According to r2SCAN+rVV10, EtSH adsorbed on Si(110), with one H on each top Si atom (undissociated, 0.80 molecules/nm²) (remark: not checked against measurements) has an adsorption energy (negative if bound) of -0.28 eV. At the optB88-vdW//rev-vdW-DF2 level, Si2H6(ad) on an Ir(111) slab preloaded with 3.1 acac ligands per nm² (1.61 nm² cell, acac: acetylacetonate) (remark: the same calculation in rev-vdW-DF2 missed its lab check on clean surfaces; it may split as it lands; the layer has a lower arrangement that the search missed; the search may have missed a lower arrangement of the layer) shows an adsorption energy (negative if bound) of -0.44 eV. According to RPBE-D3//r2SCAN+rVV10, TiCl4 adsorbed on Ge(110), with one H on each top Ge atom (coverage 0.74 per nm², intact) (remark: not checked against measurements) has an adsorption energy (negative if bound) of -0.40 eV. At the HSE06-D3//r2SCAN+rVV10 level, HexSH adsorbed on amorphous SiO2 with 4.1 F per nm² (undissociated, 0.69 molecules/nm²) (remark: not checked against measurements; one small patch, and a learned potential made the glass; the surface is metastable, as it has a lower form) shows an adsorption energy (negative if bound) of -0.77 eV. At the ωB97M-V//r2SCAN+rVV10 level, AsH3 adsorbed on a β-Si3N4(0001) surface terminated with 6.0 OH nm⁻² and 6.0 NH nm⁻² (undissociated, 0.67 molecules/nm²) (remark: not checked against measurements; the surface is metastable, as it has a lower form) shows an adsorption energy (negative if bound) of -0.33 eV. At the HSE06-D3//r2SCAN+rVV10 level, HfCl4 on an amorphous InGaZnO4 film surface with [OH] = 6.9 nm⁻² (undissociated, 0.86 molecules/nm²) (remark: not checked against measurements; one small patch, and a learned potential made the glass; the surface is metastable, as it has a lower form; a bond of the surface opens) shows an adsorption energy (negative if bound) of -3.17 eV. According to r2SCAN+rVV10, Ta(NMe2)5 adsorbed on bare Cu(111) (undissociated, 0.67 molecules/nm²) (remark: this method missed its lab check) has an adsorption energy (negative if bound) of -1.24 eV. According to r2SCAN+rVV10, Ta(NMe2)5 adsorbed on TiN(111), with a full layer of O in the places of the next N (undissociated, 0.68 molecules/nm²) (remark: not checked against measurements; partly dissociated, with a bond stretched by over 18%; an idealized termination; a bond of the surface opens) has an adsorption energy (negative if bound) of -1.89 eV. At the rev-vdW-DF2 level, Al(CH3)2F adsorbed on the Mo(110) surface (remark: this method missed its lab check; a pose with a barely broken bond is lower; some starts fell apart, so it may be short-lived) shows an adsorption energy (negative if bound) of -1.75 eV and a formation energy (against Al(s), CH4(g), HF(g) and H2(g)) of -1.84 eV. At the RPBE-D3//r2SCAN+rVV10 level, AlCl3/AlN(10-10)-(OH,H) with one OH on every top Al and one H on every top N (undissociated, 1.08 molecules/nm²) (remark: not checked against measurements; counts from the monomer, though the vapour can be largely dimers; the surface is metastable, as it has a lower form; a bond of the surface opens) shows an adsorption energy (negative if bound) of -1.87 eV. At the RPBE//rev-vdW-DF2 level, CO2 adsorbed on Al/Co-terminated CoAl(110) (remark: the same calculation in rev-vdW-DF2 missed its lab check) shows an adsorption energy (negative if bound) of 0.01 eV and a formation energy (against H2O(g), CH4(g) and H2(g)) of 2.03 eV. According to RPBE-D3//r2SCAN+rVV10, tBuOH adsorbed on Si0.5Ge0.5(100)-(2×1), with one H on each dimer atom (undissociated, 0.82 molecules/nm²) (remark: not checked against measurements; one random arrangement of the alloy; at best metastable, as a reacted form is lower in r2SCAN+rVV10) has an adsorption energy (negative if bound) of -0.31 eV. At the HSE06-D3//r2SCAN+rVV10 level, Ti(OiPr)4 adsorbed on fluorinated α-Al2O3(0001), with 15.3 bridging F per nm² (undissociated, 0.73 molecules/nm²) (remark: not checked against measurements) shows an adsorption energy (negative if bound) of -0.99 eV. According to ωB97M-V//r2SCAN+rVV10, SiMe3(OMe) adsorbed on bare anatase TiO2(101) (undissociated, 0.86 molecules/nm²) (remark: not checked against measurements) has an adsorption energy (negative if bound) of -1.20 eV. According to rev-vdW-DF2//r2SCAN+rVV10, TiCl4 on fluorinated bixbyite Y2O3(111) (9.3 F/nm²) (undissociated, 0.52 molecules/nm²) (remark: not checked against measurements; one of several forms of this termination) has an adsorption energy (negative if bound) of -1.96 eV. According to rev-vdW-DF2, CH3F adsorbed on Al/Ni-terminated NiAl(110) (remark: this method missed its lab check) has an adsorption energy (negative if bound) of -0.25 eV and a formation energy (against CH4(g), HF(g) and H2(g)) of 0.86 eV. According to RPBE, CO on clean Ta(110) (undissociated, 0.81 molecules/nm²) (remark: the same calculation in r2SCAN+rVV10 missed its lab check) has an adsorption energy (negative if bound) of -2.33 eV. According to rev-vdW-DF2, C2H4 adsorbed on Ru/Si-terminated CsCl-type RuSi(110) (remark: this method missed its lab check) has an adsorption energy (negative if bound) of -0.98 eV and a formation energy (against CH4(g) and H2(g)) of 1.38 eV. According to rev-vdW-DF2//r2SCAN+rVV10, MeOH adsorbed on hydroxylated monoclinic HfO2(-111), with 2.3 terminal OH, 2.3 bridging OH and 2.3 H2O per nm² (undissociated, 0.76 molecules/nm²) (remark: not checked against measurements) has an adsorption energy (negative if bound) of -1.04 eV. According to optB88-vdW//rev-vdW-DF2, HCl on Si-terminated tetragonal MoSi2(112) in the presence of preadsorbed chlorine (8.1 × 10¹⁴ atoms/cm²) (simulation cell of 1.24 nm² in the surface plane) (remark: the same calculation in rev-vdW-DF2 missed its lab check on clean surfaces; the surface itself rearranges; the layer rearranges into a lower form than its reference; may include a further rebuilding of the surface) has an adsorption energy (negative if bound) of -0.25 eV and a change in adsorption energy from the clean surface (positive if weaker) of 0.06 eV. At the RPBE-D3//r2SCAN+rVV10 level, MoOCl4 adsorbate on a substrate-free MoS2 monolayer (undissociated, 0.72 molecules/nm²) (remark: not checked against measurements; the gap nearly closes, so it's sensitive to the cell and method) shows an adsorption energy (negative if bound) of -0.64 eV. According to HSE06-D3//r2SCAN+rVV10, NO adsorbed on 4H-SiC(0001) with monolayer OH termination of the top Si atoms (undissociated, 1.02 molecules/nm²) (remark: not checked against measurements; an idealized termination) has an adsorption energy (negative if bound) of -0.13 eV. According to RPA@PBEsol//r2SCAN+rVV10, bare m-ZrO2(-111) with adsorbed HF (undissociated, 0.75 molecules/nm²) (remark: not checked against measurements; at best metastable, as a reacted form is lower in r2SCAN+rVV10) has an adsorption energy (negative if bound) of -0.20 eV. At the RPBE//rev-vdW-DF2 level, NH3 adsorbed on NH-precovered Rh(111) with 6.0 NH per nm² (simulation cell of 1.01 nm² in the surface plane) (remark: the same calculation in rev-vdW-DF2 missed its lab check on clean surfaces) shows an adsorption energy (negative if bound) of -0.05 eV and a change in adsorption energy from the clean surface (positive if weaker) of 0.54 eV. According to ωB97M-V//r2SCAN+rVV10, RuCp2 adsorbed on diamond(100)-(2×1), with one H on each dimer atom (undissociated, 0.99 molecules/nm²) (remark: not checked against measurements) has an adsorption energy (negative if bound) of -0.58 eV. According to vdW-DF2, hexafluoroacetylacetone (enol) adsorbed on Ru(0001), with a quarter layer of O in hcp hollows (2×2) (undissociated, 0.99 molecules/nm²) (remark: not checked against measurements) has an adsorption energy (negative if bound) of -0.35 eV. At the optB88-vdW//rev-vdW-DF2 level, SiCl3N(C(CH3)(NCH3))(CH3) on the CoSi(100) surface terminated by both Co and Si (remark: the same calculation in rev-vdW-DF2 missed its lab check; a lower, chelated state may have been missed) shows an adsorption energy (negative if bound) of -1.40 eV and a formation energy (against CH4(g), NH3(g), SiH4(g), HCl(g) and H2(g)) of -0.09 eV. According to r2SCAN+rVV10, pyridine adsorbed on fluorinated rutile SnO2(110), with 4.7 terminal F and 4.7 bridging F per nm² (undissociated, 0.78 molecules/nm²) (remark: not checked against measurements; depends on the slab's thickness) has an adsorption energy (negative if bound) of -1.25 eV. According to r2SCAN+rVV10, WF6 adsorbed on bare C54-TiSi2(001) (coverage 0.64 per nm², intact) (remark: not checked against measurements; the thin slab distorts; the surface is metastable, as it has a lower form; at best metastable, as a reacted form is lower in r2SCAN+rVV10) has an adsorption energy (negative if bound) of -3.15 eV. According to r2SCAN+rVV10//rev-vdW-DF2, CH3CH(CH3)CH3 adsorbed on N-terminated ε-TaN(10-11) (remark: the same calculation in rev-vdW-DF2 missed its lab check) has an adsorption energy (negative if bound) of -0.82 eV and a formation energy (against CH4(g) and H2(g)) of 1.33 eV. At the RPA+rSE@PBEsol//r2SCAN+rVV10 level, NH3 adsorbed at the bare (10-10) facet of GaN (undissociated, 1.01 molecules/nm²) (remark: not checked against measurements) shows an adsorption energy (negative if bound) of -1.54 eV. According to optB88-vdW//rev-vdW-DF2, Al(CH3CH(CH2)CH3)3 adsorbed on Al-terminated θ-CuAl2(001) precovered with 1.1 acac per nm² (1.83 nm² cell, acac: acetylacetonate) (remark: the same calculation in rev-vdW-DF2 missed its lab check on clean surfaces; the surface itself rearranges) has an adsorption energy (negative if bound) of -1.92 eV.